{"formula": "bare monoclinic ZrO2(-111)", "case": "surface Zr atom (bonded to 6 O, and to O of the adsorbate; 1.4 Å below the adsorbate-free surface's top heavy atom) beside adsorbed atomic O, coverage 0.75 per nm²", "xc": "HSE06 ΔSCF on r²SCAN+rVV10 geometries", "remark": "its lab check passed, but had no case like this; less sure for a transition metal in a compound", "E_B(Zr 3d5/2) − E_B(substrate Zr 3d5/2) [eV]": 0.27}
{"formula": "α-cristobalite SiO2(101) slab with single (Q3) silanols at a coverage of 4.9 nm⁻²", "case": "Zr atom (in a molecule with no bond to the surface; bonded to 3 N and 5 C) of intact adsorbed ZrCp(NMe2)3, surface coverage 0.61 nm⁻²", "xc": "r²SCAN ΔSCF on r²SCAN+rVV10 geometries", "remark": "not checked against measurements; at best metastable, as a reacted form is lower; less sure for a transition metal in a compound", "Zr 3d5/2 core-level binding-energy shift relative to Zr bonded to 3 N and 5 C in gaseous ZrCp(NMe2)3 [eV]": 0.74, "initial-state part of the Zr 3d5/2 shift (relative to Zr bonded to 3 N and 5 C in gaseous ZrCp(NMe2)3) [eV]": 1.27, "final-state (screening) part of the Zr 3d5/2 shift (relative to Zr bonded to 3 N and 5 C in gaseous ZrCp(NMe2)3) [eV]": -0.53}
{"formula": "bare bixbyite In2O3(111)", "case": "Zr atom (in Cl3Zr; bonded to 3 Cl, and to 3 O of the surface) of reacted ZrCl4 (split into Cl3Zr (on In and O) and Cl (on In)), coverage 0.56 per nm²", "xc": "HSE06 ΔSCF on r²SCAN+rVV10 geometries", "remark": "not checked against measurements; other products may be lower; less sure for a transition metal in a compound", "Zr 3d5/2 binding energy shift relative to Zr bonded to 4 Cl in gas-phase ZrCl4 [eV]": -1.91}
{"formula": "hydroxylated hexagonal La2O3(0001), with 10.0 OH per nm²", "case": "Zr atom (in C4H13N2OZr; bonded to 2 N and O, and to 3 O of the surface) of the adsorbed product of the step O-Zr(NMe2)3* + H2O → O-Zr(NMe2)2(OH)* + HNMe2 (earlier: Zr(NMe2)4 binds at O-H and loses NMe2 as HNMe2), coverage 0.83 per nm²", "xc": "PBEsol ΔSCF on r²SCAN+rVV10 geometries", "remark": "not checked against measurements; one of several forms of this termination; the surface is metastable, as it has a lower form; the product may have lower forms; a little less sure, as it converged slowly; less sure for a transition metal in a compound", "ΔE_B(Zr 3d5/2) vs. Zr bonded to 4 N in the free Zr(NMe2)4 molecule [eV]": -1.09}
{"formula": "clean (0001) surface of ruthenium", "case": "Zr atom (bonded to 4 N, and to 2 Ru of the surface) of intact adsorbed Zr(NEtMe)4, surface coverage 0.63 nm⁻²", "xc": "r²SCAN ΔSCF on r²SCAN+rVV10 geometries", "remark": "not checked against measurements; less sure for a transition metal in a compound", "core-level Zr 3d5/2 binding-energy shift (relative to Zr bonded to 4 N in gaseous Zr(NEtMe)4, after adding the adsorbate-free surface's work function) [eV]": -0.11, "initial-state part of the Zr 3d5/2 shift (relative to Zr bonded to 4 N in gaseous Zr(NEtMe)4, after adding the adsorbate-free surface's work function) [eV]": 2.26, "final-state (screening) part of the Zr 3d5/2 shift (relative to Zr bonded to 4 N in gaseous Zr(NEtMe)4, after adding the adsorbate-free surface's work function) [eV]": -2.37}